{"compound": "RuFe2Ni", "space_group": "P4/mmm", "system": "(110) surface, 6.3 Å film", "method": "GGA-PBE", "remark": "doubtful: it includes the strain energy of another functional's geometry", "surface energy σ [J m⁻²]": 2.33}
{"compound": "chalcopyrite CuGaSe2", "system": "(110) facet, 7.9 Å slab", "method": "r2SCAN+D3(BJ)", "remark": "doubtful: it includes the strain energy of another functional's geometry", "surface energy σ [J m⁻²]": 0.59}
{"compound": "Cs3HF2", "space_group": "Immm, orthorhombic", "system": "(001) facet, 19.2 Å slab", "method": "GGA-PBEsol", "surface energy σ [J m⁻²]": 0.27}
{"compound": "NaGdSSe", "space_group": "R3m, rhombohedral", "system": "(11-20) facet, 6.1 Å slab", "method": "SevenNet-0 (machine-learned potential)", "surface energy σ [J m⁻²]": 0.79}
{"compound": "wurtzite MgTe", "system": "(10-10) facet, 4.0 Å slab", "method": "DFT-LDA", "remark": "doubtful: it includes the strain energy of another functional's geometry", "surface energy σ [J m⁻²]": 0.38}
{"compound": "MoRuAl4", "space_group": "Cmmm, orthorhombic", "system": "(100) facet, 9.1 Å slab", "method": "GGA-PBE", "surface energy σ [J m⁻²]": 1.55}
{"compound": "Ni3Sn3Bi", "space_group": "Cm, monoclinic", "system": "(010) facet, 8.2 Å slab", "method": "MACE-MPA-0 (machine-learned potential)", "surface energy σ [J m⁻²]": 0.86}
{"compound": "Re2SiGe", "space_group": "P21", "system": "(100) surface, 4.8 Å film", "method": "GGA-PBEsol", "surface energy σ [J m⁻²]": 1.83}